Ba1 Ir2(001) slab (#212), 8.4 Å thick film by TASK => DOS near E_F (about ±0.2 eV) 0.585 states/eV per atom
Au5 Hf1(010) slab (#65), 12.0 Å thick film by MS-PBEl => DOS near E_F (about ±0.2 eV) 0.507 states/eV per atom
NbGe, (001) film, about 10 Å thick by HSE06 => DOS near E_F (about ±0.2 eV) 0.323 states/eV per atom
Au1 Nb3(110) slab (#123), 7.1 Å thick film by HISS => DOS near E_F (about ±0.2 eV) 0.642 states/eV per atom